Simulation summary

[r2SCAN+rVV10 with HSE06 band edges] Hg3CdS4 (space group Pmn21, No. 31), lithium dopant on a cadmium site (Li_Cd), in the growth that favours it most: ΔEf(q = +1) with the Fermi energy at the VBM = 0.46 eV, ΔEf(q = -1) with the Fermi energy at the VBM = 0.89 eV
[r2SCAN with HSE06 band edges] Mg4CdS5 (space group I-4m2, No. 119), terbium dopant on a cadmium site (Tb_Cd), in the growth that favours it most (remark: further charges may be stable): ΔEf(q = +1) with the Fermi energy at the VBM = -1.28 eV, ΔEf(q = -1) with the Fermi energy at the VBM = 6.04 eV